[r2SCAN meta-GGA] substitutional chlorine impurity (Cl_O) in low-density (5.24 g cm⁻³) amorphous InGaZnO4, O site, d(Ga–O) = 1.82, 1.89 Å and d(Zn–O) = 2.03 Å in the defect-free cell (remark: a learned potential made the glass; not checked against measurements; one site in one model): Fermi level, counted upwards from the conduction band minimum, at which the ion takes two electrons and parts into a neutral O vacancy and a distant ion (charge +1) = 0.63 eV
[DD-PBE0] a-InGaZnO (In:Ga:Zn = 3:2:1) with one O atom replaced by Cl, O site, original bond lengths 1.82 Å (Ga), 1.88 Å (Zn), 2.14 Å (In) (remark: a learned potential made the glass; not checked against measurements; one site in one model): Fermi level, counted upwards from the conduction band minimum, at which the ion takes two electrons and parts into a neutral O vacancy and a distant ion (charge +1) = 0.14 eV
[HSE06 hybrid DFT] F dopant at the O site of amorphous In-Ga-O with cation ratio In:Ga = 1:5, at the position of a host O atom formerly bound to Ga (1.84 Å), Ga (1.84 Å) and Ga (1.92 Å) (remark: a learned potential made the glass; not checked against measurements; one site in one model; it settled at another place or with other bonds; includes a lasting rearrangement of the glass): Fermi level, counted upwards from the conduction band minimum, at which the ion takes two electrons and parts into a neutral O vacancy and a distant ion (charge +1) = 0.35 eV
[r2SCAN meta-GGA] amorphous In2O3 with one O atom replaced by Cl, on a fourfold-coordinated O site with In neighbors at 2.06, 2.13, 2.21 and 2.44 Å in the defect-free host (remark: a learned potential made the glass; not checked against measurements; one site in one model): Fermi level, counted upwards from the conduction band minimum, at which the ion takes two electrons and parts into a neutral O vacancy and a distant ion (charge +1) = 0.86 eV
[HSE06 (relaxed in HSE06)] Cl dopant at the O site of amorphous In-Zn-O with cation ratio In:Zn = 2:1, replacing O at a site with unrelaxed neighbours Zn at 1.87 Å, In at 2.04 Å, Zn at 2.05 Å (remark: a learned potential made the glass; not checked against measurements; one site in one model; includes a lasting rearrangement of the glass): Fermi level, counted upwards from the conduction band minimum, at which the ion takes two electrons and parts into a neutral O vacancy and a distant ion (charge +1) = 1.07 eV
[HISS] Cl on O's site in amorphous In-Ga-Zn oxide (In:Ga:Zn = 2:3:1), at an O site originally bonded to Ga at 1.83 Å, In at 2.01 Å, In at 2.33 Å (remark: a learned potential made the glass; not checked against measurements; one site in one model): Fermi level, counted upwards from the conduction band minimum, at which the ion takes two electrons and parts into a neutral O vacancy and a distant ion (charge +1) = -0.63 eV
[r2SCAN meta-GGA] a-InGaZnO (In:Ga:Zn = 2:1:3) with one O atom replaced by F, threefold O site in the pristine host, with Zn at 1.89 Å and In at 2.05 and 2.12 Å (remark: a learned potential made the glass; not checked against measurements; one site in one model): Fermi level, counted upwards from the conduction band minimum, at which the ion takes two electrons and parts into a neutral O vacancy and a distant ion (charge +1) = 1.13 eV
[HSE06 (relaxed in HSE06)] a-InGaZnO (In:Ga:Zn = 3:1:1) with one O atom replaced by Cl, on O site, pre-defect bond distances 2.07 Å to Zn and 2.12/2.16/2.22 Å to In (remark: a learned potential made the glass; not checked against measurements; one site in one model): Fermi level, counted upwards from the conduction band minimum, at which the ion takes two electrons and parts into a neutral O vacancy and a distant ion (charge +1) = 0.39 eV
[HSE06 (relaxed in HSE06)] a-InGaZnO (In:Ga:Zn = 5:1:6) with one O atom replaced by F, on a fourfold-coordinated O site with Zn neighbors at 1.91, 1.93, 1.94 and 1.98 Å in the defect-free host (remark: a learned potential made the glass; not checked against measurements; one site in one model): Fermi level, counted upwards from the conduction band minimum, at which the ion takes two electrons and parts into a neutral O vacancy and a distant ion (charge +1) = 0.45 eV
[HSE06 (relaxed in HSE06)] a-InGaZnO (In:Ga:Zn = 1:3:2) with one O atom replaced by Cl, O site, d(Ga–O) = 1.82, 1.88 Å and d(Zn–O) = 1.94 Å in the defect-free cell (remark: a learned potential made the glass; not checked against measurements; one site in one model): Fermi level, counted upwards from the conduction band minimum, at which the ion takes two electrons and parts into a neutral O vacancy and a distant ion (charge +1) = 0.06 eV
[r2SCAN meta-GGA] Cl on O's site in amorphous Ga2O3, at an O site originally bonded to Ga at 1.90 Å, Ga at 1.90 Å, Ga at 1.98 Å (remark: a learned potential made the glass; not checked against measurements; one site in one model): Fermi level, counted upwards from the conduction band minimum, at which the ion takes two electrons and parts into a neutral O vacancy and a distant ion (charge +1) = 0.05 eV
[DD-PBE0] F dopant at the O site of amorphous Ga-Zn-O with cation ratio Ga:Zn = 1:1, O site, d(Ga–O) = 1.85, 1.89 Å and d(Zn–O) = 1.97 Å in the defect-free cell (remark: a learned potential made the glass; not checked against measurements; one site in one model; a lower form exists): Fermi level, counted upwards from the conduction band minimum, at which the ion takes two electrons and parts into a neutral O vacancy and a distant ion (charge +1) = -0.30 eV
[HISS] F on O's site in amorphous Ga-Zn oxide (Ga:Zn = 1:5), at an O site originally bonded to Ga at 1.82 Å, Zn at 1.96 Å, Zn at 2.02 Å, Zn at 2.38 Å (remark: a learned potential made the glass; not checked against measurements; one site in one model): Fermi level, counted upwards from the conduction band minimum, at which the ion takes two electrons and parts into a neutral O vacancy and a distant ion (charge +1) = -0.24 eV
[HISS] a-InGaZnO (In:Ga:Zn = 4:2:3) with one O atom replaced by Cl, mean of the values at the individual sites (remark: a learned potential made the glass; not checked against measurements; some of the neutral vacancies are shallow in r2SCAN, and may ionise in a larger cell): Fermi level, counted upwards from the conduction band minimum, at which the ion takes two electrons and parts into a neutral O vacancy and a distant ion (charge +1) = 0.27 eV
[DD-PBE0] F dopant at the O site of amorphous Ga-Zn-O with cation ratio Ga:Zn = 5:1, at the position of a host O atom formerly bound to Ga (1.81 Å), Ga (1.87 Å) and Ga (1.96 Å) (remark: a learned potential made the glass; not checked against measurements; one site in one model): Fermi level, counted upwards from the conduction band minimum, at which the ion takes two electrons and parts into a neutral O vacancy and a distant ion (charge +1) = -0.63 eV
[DD-PBE0] Cl on O's site in amorphous In-Ga oxide (In:Ga = 2:1), mean over sites (remark: a learned potential made the glass; not checked against measurements; only 4 of 8 sites gave a value; the sites that gave a value needn't be typical; some of the neutral vacancies are shallow in r2SCAN, and may ionise in a larger cell): Fermi level, counted upwards from the conduction band minimum, at which the ion takes two electrons and parts into a neutral O vacancy and a distant ion (charge +1) = 0.43 eV
[HSE06 hybrid DFT] F on O's site in amorphous In-Zn oxide (In:Zn = 1:3), at an O site originally bonded to Zn at 1.92 Å, Zn at 2.15 Å, In at 2.17 Å, In at 2.43 Å (remark: a learned potential made the glass; not checked against measurements; one site in one model): Fermi level, counted upwards from the conduction band minimum, at which the ion takes two electrons and parts into a neutral O vacancy and a distant ion (charge +1) = 0.83 eV